First-principles data

A Ga atom (bonded to 4 O at 1.80 to 1.93 Å) in amorphous In-Ga-Zn-O (In:Ga:Zn = 1:4:1) (quenched, defect-free, sample ID 7) was studied in LAK on r²SCAN geometries (remark: such values missed their lab check; a learned potential made the glass), where its ⁷¹Ga NMR quadrupolar coupling parameter C_Q equals -30.0 MHz.

A Ga atom (bonded to 4 O; 4.00 Å from the defect) at an O vacancy with one H 2.5 Å away (charge -1; as H on metal; the missing O was bonded to 1 Ga and 2 Zn; the metals nearest to the vacant site are Zn at 1.3 Å, Ga at 1.7 Å, Ga at 2.8 Å, Zn at 2.9 Å and Zn at 3.4 Å) in amorphous In-Ga-Zn oxide (In:Ga:Zn = 1:3:6) was studied in LAK on r²SCAN geometries (remark: such values missed their lab check; a learned potential made the glass; metals trap two of the electrons, and in HSE06 such forms are almost never as stable as charge +1), where its ⁷¹Ga NMR quadrupolar coupling parameter C_Q equals 10.1 MHz.

A Ga atom (bonded to 5 O; to 4 O without the defect; 3.58 Å from the defect) at an O vacancy (charge 0; the missing O was bonded to 3 Ga; nearest metals Ga at 1.6 Å, Ga at 2.0 Å, Ga at 2.1 Å, In at 3.3 Å and Ga at 3.4 Å) in amorphous In-Ga-O with In:Ga = 1:2 was studied in r2SCAN meta-GGA (remark: such values missed their lab check; a learned potential made the glass; includes a lasting rearrangement of the glass), where its ⁷¹Ga NMR quadrupolar coupling parameter C_Q equals -15.4 MHz and its asymmetry ηQ of the quadrupole coupling tensor equals 0.78.

Within r²SCAN with semicore states, a Ga atom (bonded to 5 O at 1.87 to 2.09 Å) (the higher in coupling of 2 such) in amorphous Ga2O3 (defect-free, quenched sample 6) (remark: such values missed their lab check; a learned potential made the glass) is found to have a ⁷¹Ga NMR quadrupolar coupling parameter C_Q of 23.9 MHz.

Within LAK on r²SCAN geometries, a Ga atom (bonded to 5 O; 3.99 Å from the defect) at an O vacancy (charge +2; the missing O was bonded to 1 In and 2 Ga; nearest metals Ga at 2.5 Å, In at 2.7 Å, In at 3.4 Å, Ga at 3.6 Å and Ga at 3.7 Å) in amorphous In-Ga oxide (In:Ga = 1:5) (remark: such values missed their lab check; a learned potential made the glass; includes a lasting rearrangement of the glass) is found to have a ⁷¹Ga NMR quadrupolar coupling parameter C_Q of 7.8 MHz.

A Ga atom (bonded to 5 O; 2.38 Å from the defect) at interstitial H (charge +1; as a hydroxyl; nearest metals Ga at 2.4 Å, In at 2.6 Å, In at 2.8 Å, In at 2.9 Å and Zn at 3.2 Å) in amorphous In-Ga-Zn-O (In:Ga:Zn = 10:1:1) was studied in HSE06 on r²SCAN geometries (remark: such values missed their lab check; a learned potential made the glass; includes a lasting rearrangement of the glass), where its ⁷¹Ga NMR quadrupolar coupling parameter C_Q equals 13.8 MHz.

A Ga atom (bonded to 3 O and 1 H; to 4 O without the defect; 1.45 Å from the defect) at an O vacancy holding one H (charge -1; as H on metal; the missing O was bonded to 2 Ga and 1 Zn; nearest metals Ga at 1.5 Å, Ga at 1.6 Å, Zn at 2.0 Å, Ga at 3.5 Å and Zn at 3.5 Å) in amorphous In-Ga-Zn-O (In:Ga:Zn = 1:3:2) was studied in LAK on r²SCAN geometries (remark: such values missed their lab check; a learned potential made the glass; metals trap two of the electrons, and in HSE06 such forms are almost never as stable as charge +1), where its ⁷¹Ga NMR quadrupolar coupling parameter C_Q equals -17.1 MHz.

Within HSE06 on r²SCAN geometries, a Ga atom (bonded to 4 O; 3.74 Å from the defect) at an O vacancy holding one H (charge +1; as H on metal; the missing O was bonded to 2 Ga and 1 Zn; nearest metals Ga at 2.1 Å, Zn at 2.4 Å, Ga at 2.5 Å, Ga at 2.6 Å and Zn at 3.2 Å) in amorphous Ga-Zn-O with Ga:Zn = 2:1 (remark: such values missed their lab check; a learned potential made the glass; the sign means little, as η is near 1) is found to have a ⁷¹Ga NMR quadrupolar coupling parameter C_Q of 20.0 MHz.

A Ga atom (bonded to 4 O; to 5 O without the defect; 2.57 Å from the defect) at interstitial H (charge -1; as H on metal; nearest metals Ga at 1.6 Å, Ga at 2.6 Å, Ga at 2.7 Å, Ga at 2.8 Å and Zn at 2.9 Å) in amorphous Ga-Zn oxide (Ga:Zn = 5:1) was studied in HSE06 on r²SCAN geometries (remark: such values missed their lab check; a learned potential made the glass; usually not the lowest form at this charge), where its ⁷¹Ga NMR quadrupolar coupling parameter C_Q equals 16.7 MHz.

A Ga atom (bonded to 4 O; 3.55 Å from the defect) at an O vacancy holding one H (charge +1; as H on metal; the missing O was bonded to 1 In and 2 Ga; nearest metals Ga at 1.9 Å, Ga at 1.9 Å, In at 2.4 Å, In at 3.4 Å and Ga at 3.5 Å) in amorphous In-Ga oxide (In:Ga = 1:1) was studied in HSE06 on r²SCAN geometries (remark: such values missed their lab check; a learned potential made the glass), where its ⁷¹Ga NMR quadrupolar coupling parameter C_Q equals -26.5 MHz.

A Ga atom (bonded to 4 O; 3.91 Å from the defect) at an O vacancy with one H 2.6 Å away (charge -1; as H on metal; the missing O was bonded to 3 In; the metals nearest to the vacant site are In at 1.6 Å, In at 2.2 Å, In at 2.5 Å, In at 2.8 Å and Ga at 3.0 Å) in amorphous In-Ga-O with In:Ga = 3:1 was studied in r2SCAN meta-GGA (remark: such values missed their lab check; a learned potential made the glass; it may ionize in a larger cell; metals trap two of the electrons, and in HSE06 such forms are almost never as stable as charge +1), where its ⁷¹Ga NMR quadrupolar coupling parameter C_Q equals 10.5 MHz and its asymmetry ηQ of the quadrupole coupling tensor equals 0.82.

A Ga atom (bonded to 4 O; 3.84 Å from the defect) at an O vacancy (charge +2; the missing O was bonded to 1 Ga and 3 Zn; nearest metals Ga at 2.1 Å, Zn at 2.2 Å, Zn at 2.3 Å, Zn at 2.4 Å and Zn at 3.7 Å) in amorphous Ga-Zn-O with Ga:Zn = 1:1 was studied in r2SCAN meta-GGA (remark: such values missed their lab check; a learned potential made the glass), where its ⁷¹Ga NMR quadrupolar coupling parameter C_Q equals 20.4 MHz and its asymmetry ηQ of the quadrupole coupling tensor equals 0.41.

Within r2SCAN meta-GGA, a Ga atom (bonded to 5 O; 3.21 Å from the defect) at an O vacancy holding one H (charge +1; as H on metal; the missing O was bonded to 1 In and 2 Ga; nearest metals Ga at 1.8 Å, In at 1.9 Å, Ga at 2.8 Å, Ga at 3.3 Å and Ga at 3.4 Å) in amorphous In-Ga-Zn-O (In:Ga:Zn = 2:3:1) (remark: such values missed their lab check; a learned potential made the glass; the sign means little, as η is near 1) is found to have a ⁷¹Ga NMR quadrupolar coupling parameter C_Q of 8.7 MHz and an asymmetry ηQ of the quadrupole coupling tensor of 0.93.

A Ga atom (bonded to 4 O; 3.67 Å from the defect) at an O vacancy holding one H (charge -1; as H on metal; the missing O was bonded to 1 In, 2 Ga and 1 Zn; nearest metals Zn at 1.9 Å, Ga at 1.9 Å, In at 2.5 Å, Ga at 2.9 Å and Ga at 3.1 Å) in InGaZnO4 in the amorphous state was studied in HSE06 on r²SCAN geometries (remark: such values missed their lab check; a learned potential made the glass; it may ionize in a larger cell; metals trap two of the electrons, and in HSE06 such forms are almost never as stable as charge +1; includes a lasting rearrangement of the glass), where its ⁷¹Ga NMR quadrupolar coupling parameter C_Q equals 16.6 MHz.

Within r2SCAN meta-GGA, a Ga atom (bonded to 4 O; 3.05 Å from the defect) at an O vacancy holding one H (charge +1; as H on metal; the missing O was bonded to 1 In and 2 Zn; nearest metals Zn at 1.9 Å, In at 1.9 Å, Zn at 1.9 Å, Ga at 3.5 Å and Ga at 3.7 Å) in amorphous In-Ga-Zn oxide (In:Ga:Zn = 1:2:1) (remark: such values missed their lab check; a learned potential made the glass; includes a lasting rearrangement of the glass; the sign means little, as η is near 1) is found to have a ⁷¹Ga NMR quadrupolar coupling parameter C_Q of -20.1 MHz and an asymmetry ηQ of the quadrupole coupling tensor of 0.98.

Within r²SCAN with semicore states, a Ga atom (bonded to 4 O at 1.82 to 1.89 Å) (the higher in coupling of 2 such) in amorphous Ga-Zn oxide (Ga:Zn = 1:2) (defect-free, quenched sample 7) (remark: such values missed their lab check; a learned potential made the glass) is found to have a ⁷¹Ga NMR quadrupolar coupling parameter C_Q of 21.8 MHz.

Within HSE06 on r²SCAN geometries, a Ga atom (bonded to 4 O; 3.45 Å from the defect) at interstitial H (charge -1; as a hydroxyl; nearest metals Zn at 2.3 Å, Zn at 2.4 Å, In at 2.4 Å, Zn at 2.5 Å and Ga at 3.3 Å) in amorphous In-Ga-Zn-O (In:Ga:Zn = 2:1:2) (remark: such values missed their lab check; a learned potential made the glass; it may ionize in a larger cell; metals trap two of the electrons, and in HSE06 such forms are almost never as stable as charge +1) is found to have a ⁷¹Ga NMR quadrupolar coupling parameter C_Q of 7.9 MHz.